According to PET-OMAD-S (machine-learned potential), a substitutional Te impurity at the Bi site in Bi₂Mg₂Ba (P3̄m1, no. 164) (site fraction 1/12) has a substitution energy of -1.00 eV.
According to PET-MAD-S 1.6 (machine-learned potential), a substitutional Br impurity at the S site (3-fold site) in Chevrel-phase SnMo₆S₈ (site fraction 1/16) has a substitution energy of 0.22 eV.
At the optB86b-vdW level, a substitutional Pb impurity at the Sb site (6-fold site) in calcium diantimonide (P2₁/m, no. 11) (site fraction 1/16) (remark: doubtful: it includes the strain energy of another functional's geometry) shows a substitution energy of 0.37 eV.
According to PET-OMAD-S (machine-learned potential), a substitutional Ge impurity at the Si site (site 5 of 5) in ordered Si₀.₅Sn₀.₅ (Cm, no. 8) (site fraction 1/15) has a substitution energy of -0.21 eV.
According to DFT-PBE, a substitutional Ge impurity at the P site (site 3 of 3) in ordered InP₀.₅As₀.₅ (P1, no. 1) (site fraction 1/6) has a substitution energy of 1.22 eV.
At the DFT-PBEsol level, a substitutional Lu impurity at the Ba site in ordered Ba₀.₅Sr₀.₅Bi₃ (P4/mmm, no. 123) (site fraction 1/4) shows a substitution energy of 0.83 eV.
According to RPBE, Ga substituting for Sn in SnSi2C3 (P3m1) (1 in 4) (remark: doubtful: it includes the strain energy of another functional's geometry) has a substitution energy of -0.89 eV.
According to DFT-PBE, a substitutional Zn impurity at the Al site in AlIn₂AsSb₂ (Imm2, no. 44) (doped at 1 in 5, biaxially strained by -4.5% in the (001) plane (tetragonal {001})) has a substitution energy of 0.43 eV.
At the PET-MAD-S 1.6+D3(BJ) (machine-learned potential) level, a substitutional Pb impurity at the In site in InGaAsBi (R3m, no. 160) (site fraction 1/7) shows a substitution energy of 1.02 eV.
According to PBE+D3(BJ), a substitutional Se impurity at the S site (site 2 of 4) in SnHfS₄ (P3m1, no. 156) (site fraction 1/16) has a substitution energy of 0.32 eV.
According to DFT-PBEsol, a substitutional Se impurity at the Te site in Pb₃S₂Te (P3̄m1, no. 164) (site fraction 1/4) (remark: doubtful: it includes the strain energy of another functional's geometry) has a substitution energy of -0.33 eV.
At the DFT-PBE level, a substitutional B impurity at the C site in Hf₅C₂N₃ (C2/m, no. 12) (site fraction 1/6) (remark: doubtful: it includes the strain energy of another functional's geometry) shows a substitution energy of 1.17 eV.
According to PET-OMat-S+D3(BJ) (machine-learned potential), a substitutional Nb impurity at the Mo site in ordered W₀.₅Mo₀.₅S₂ (Pmma, no. 51) (site fraction 1/4) has a substitution energy of -0.54 eV.
At the PET-OMat-S (machine-learned potential) level, a substitutional Zn impurity at the Al site (site 2 of 2) in Al₄Li₉ (P1̄, no. 2) (site fraction 1/8) shows a substitution energy of 0.05 eV.
According to rev-vdW-DF2, a substitutional As impurity at the S site in 2H-tungsten(IV) sulfide (site fraction 1/16) has a substitution energy of 2.21 eV.
According to PET-MAD-S 1.6 (machine-learned potential), Mo substituting for Bi in Li2NbBiO6 (R3) (1 in 4) has a substitution energy of -5.73 eV.
According to PET-MAD-S 1.6 (machine-learned potential), Cl substituting for C in HfZrC2 (R-3m) (1 in 14) has a substitution energy of -0.69 eV.
At the DFT-PBEsol level, a substitutional S impurity at the C site in WNb₄CN₄ (P3m1, no. 156) (site fraction 1/4) shows a substitution energy of -0.31 eV.
At the DFT (r2SCAN) level, a substitutional Cr impurity at the Sn site in ilmenite-type manganese metastannate (site fraction 1/8) shows a substitution energy of -0.98 eV.
At the DFT-PBE level, a substitutional Ba impurity at the La site in tetragonal lanthanum carbide (I4/mmm, no. 139) (site fraction 1/8) shows a substitution energy of 1.30 eV.
According to MACE-MPA-0 (machine-learned potential), a substitutional Sb impurity at the Ge site in a sheet of GeTiO₃ (site fraction 1/6) has a substitution energy of 0.34 eV.
According to PET-OMat-S (machine-learned potential), Sn substituting for Al in Sc2InAlO6 (R3) (1 in 4) has a substitution energy of 4.25 eV.
At the DFT (r2SCAN) level, a substitutional F impurity at the O site in titanium(IV) oxide (P3₁21, no. 152) (site fraction 1/18) shows a substitution energy of 0.75 eV.
According to MACE-MPA-0+D3(BJ) (machine-learned potential), a substitutional I impurity at the S site (site 4 of 4) in MoSSe (Cm, no. 8) (site fraction 1/8) has a substitution energy of 1.21 eV.